Calculated properties

1. β-Si₃N₄(0001) with 6.0 OH and 6.0 NH per nm², after adsorbing 5.3 HCl per nm², surface area of 1.50 nm² per cell: r2SCAN+rVV10 (remark: a rebuilt layer, which a real surface needn't reach; the starting surface has a lower form) mean QTAIM (Bader) atomic charge of added H bonded to 1 N 0.47 e, mean H-N bond length for added H bonded to 1 N 1.031 Å
2. initially bare hexagonal La2O3(0001), after replacing 5.8 O per nm² by 2 F each, 1.20 nm² cell: r2SCAN+rVV10 (remark: a rebuilt layer, which a real surface needn't reach; the slab may be too thin) mean QTAIM (Bader) atomic charge of added F bonded to 3 La -0.83 e, mean F-La bond length for added F bonded to 3 La 2.535 Å
3. initially bare Si(111), with adatoms and rest atoms (2×2), after adsorbing 10.4 Cl per nm², 1.53 nm² cell: r2SCAN+rVV10 (remark: a rebuilt layer, which a real surface needn't reach) mean QTAIM (Bader) atomic charge of added Cl bonded to 1 Si -0.75 e, mean Cl-Si bond length for added Cl bonded to 1 Si 2.056 Å
4. initially clean TiO₂-terminated tetragonal SrTiO₃(001) slab with 7.4 HF per square nanometre adsorbed, surface area of 1.21 nm² per cell: r2SCAN+rVV10 (remark: a rebuilt layer, which a real surface needn't reach) mean net Bader charge of added F with 2 Sr and 2 Ti neighbors -0.81 e, mean F–Sr interatomic distance for added F bonded to 2 Sr and 2 Ti 2.596 Å, mean F-Ti bond length for added F bonded to 2 Sr and 2 Ti 2.127 Å
5. hydroxylated α-Al2O3(1-102), with 4.1 terminal OH and 4.1 bridging OH per nm², after replacing 8.2 OH per nm² by Cl, 1.22 nm² cell: r2SCAN+rVV10 (remark: a rebuilt layer, which a real surface needn't reach; the starting surface has a lower form) mean QTAIM (Bader) atomic charge of added Cl bonded to 2 Al -0.83 e, mean Cl-Al bond length for added Cl bonded to 2 Al 2.343 Å